With HSE06-D3(BJ), we obtain for the band of the O-H stretch of hydrogen-bonded OH bonded to Si (one mode per cell) at the reacting site after the step O-HfBr3* + H2S → O-HfBr2(SH)* + HBr (earlier: HfBr4 binds at O-H and loses Br as HBr) on α-cristobalite SiO₂(101) surface with 4.9 single silanol groups per nm² (cell area 1.6 nm²) (remark: the product may have lower forms) a mean bond length ⟨r⟩ of the stretching bonds of 0.975 angstrom.

Calculations on AlN (P63mc) with Se on 6.25% of the N sites (3.0×10²¹ cm⁻³) (periodic array of neutral dopants, at the undoped r2SCAN lattice, no spin-orbit coupling) with LAK on r2SCAN geometries (remark: not checked against measurements; the structure may be peculiar to so small a cell) yield a calculated first moment of the lowest majority-spin in-gap impurity band above the VBM of 0.14 eV, a calculated lowest majority-spin in-gap impurity band, lower edge relative to the valence band maximum of -0.27 eV, a calculated upper band edge of the lowest majority-channel dopant band within the bandgap, referenced to the VBM of 0.50 eV, an occupation of the lowest in-gap majority-spin impurity band of 100 %, a Se contribution to the lowest impurity band within the band gap, majority-spin channel of 34 % and a localisation on the atoms neighbouring Se of the lowest majority-spin in-gap impurity band of 11 %.

With r2SCAN meta-GGA, we obtain for an O atom (bonded to 1 In, 1 Ga and 2 Zn at 1.86 to 2.46 Å) in amorphous mixed oxide of indium, gallium and zinc in the atomic proportions 3:2:1 (pristine, quenched model 4) (remark: such values missed their lab check; a learned potential made the glass) an oxygen-17 quadrupolar coupling C_Q of 3.90 MHz and an asymmetry parameter η of the electric field gradient tensor of 0.68.

With r2SCAN+rVV10, we obtain for the non-polar Pbcn phase of Hf₀.₅Zr₀.₅O₂ with 6.25% of the cations replaced by Y and 6.25% by Ta (epitaxial constraint: polar phase (001), biaxial strain 0%, orientation of lowest energy for this phase, 1 SQS, Hf₁₄Zr₁₄Y₂Ta₂O₆₄) a mean net Bader charge of Y of 2.27 e, a mean net Bader charge of Hf of 2.74 e, a mean net Bader charge of Zr of 2.71 e, a mean net Bader charge of Ta of 3.05 e and a mean net Bader charge of O of -1.36 e.